Calculated properties

DFT-PBEsol run on PdSn6Bi2 (P31m), neutral vacancy on the Bi sublattice, 27-atom cell, chemical potentials of the pure elements finished: E_form = 0.51 eV
DFT-PBEsol run on BaIrPtO6 (P312), neutral vacancy on the O sublattice, 27-atom cell, chemical potentials of the pure elements (remark: doubtful) finished: E_form = 2.32 eV
r2SCAN+SOC run on Mg3HfNi4 (P4/mmm), neutral H interstitial, 32-atom cell, from the pure elements (remark: doubtful: it includes the strain energy of another functional's geometry) finished: E_form = -0.26 eV
DFT-HSE06 run on Sr4RuFeO8 (Cmmm), neutral interstitial H, 28-atom cell, chemical potentials of the pure elements (remark: doubtful: it includes the strain energy of another functional's geometry) finished: E_form = -0.70 eV
r2SCAN+SOC run on La2Pd5Zn2 (P4/mmm), neutral Zn self-interstitial, 36-atom cell, chemical potentials of the pure elements (remark: doubtful: it includes the strain energy of another functional's geometry) finished: E_form = 1.05 eV
DFT-PBEsol run on Ru3Te8 (R-3), neutral Ru-on-Te antisite (3-fold site), 33-atom supercell, Ru-rich conditions finished: E_form = 2.89 eV
DFT-r2SCAN run on CaMg4Ir (Pmma), neutral Ir-on-Mg antisite (site 1 of 3), 24-atom cell, chemical potentials of the pure elements finished: E_form = 0.43 eV
MACE-MPA-0 (machine-learned potential) run on TaRuB (Pmma), neutral Ru vacancy (3-fold site), 36-atom cell, from the pure elements finished: E_form = 2.77 eV